{"formula": "amorphous SiO2/largely crystalline HfO2 with a layer of Cs-Mg oxide containing 75% Cs and 25% Mg", "xc": "r2SCAN", "remark": "a learned potential made the glass", "added thickness [Å]": 3.334, "energy per cation from its crystalline oxide [eV]": -1.215}